DFT results

| Formula | System | Functional | Remark | Bader charge on Hf in the ground state [e] | Bader charge of Hf with the core hole (hole charge included) [e] |
|---|---|---|---|---|---|
| pristine (-111) facet of m-HfO2 | surface Hf atom (bonded to 7 O, and to O of the adsorbate; 1.5 Å below the adsorbate-free surface's top heavy atom) beside reacted H2O2 (split into HO2 (on Hf) and H (on O)), surface coverage 0.76 nm⁻² | r2SCAN on r2SCAN+rVV10 geometries | other products may be lower | 2.65 | 2.79 |